Compound; System; Theory; Remark; Shortest N-C bond distance [Å]; Maximum bond distance r_max(N–C) [Å]; Bond distance R(N–Zr) [Å]; r(H···A) as hydrogen-bond acceptor from O–H [Å]; Height h above the top non-H atom of the adsorbate-free slab [Å]
a-SiO2 with OH coverage of 4.1 nm⁻²; "N atom (in C7H11NZr; bonded to 2 C and Zr; accepting an H bond from O) of the adsorbed product of the step O-H* + O-Zr(C5H5)(NMe2)2* → (O)2Zr(C5H5)(NMe2)* + HNMe2 (earlier: ZrCp(NMe2)3 binds at O-H and loses NMe2 as HNMe2), adsorbed at a surface density of 0.69 × 10¹⁴ per cm²"; r²SCAN+rVV10; "one small patch, and a learned potential made the glass; the surface is metastable, as it has a lower form; the product may have lower forms"; 1.46; 1.47; 2.09; 1.79; 1.4